First-principles data

Q: What does LAK on r²SCAN geometries give for an In atom (bonded to 5 O; 3.80 Å from the defect) at an O vacancy holding one H (charge -1; as H on metal; the missing O was bonded to 1 In and 3 Zn; nearest metals Zn at 1.5 Å, Zn at 2.0 Å, Zn at 2.1 Å, In at 2.1 Å and In at 3.5 Å) in In-Zn-O in the amorphous phase (In:Zn at. ratio 1:3) (remark: such values missed their lab check, which had only other elements; a learned potential made the glass; it may ionize in a larger cell; metals trap two of the electrons, and in HSE06 such forms are almost never as stable as charge +1)?
A: The quadrupole coupling C_Q of ¹¹⁵In is 227 MHz.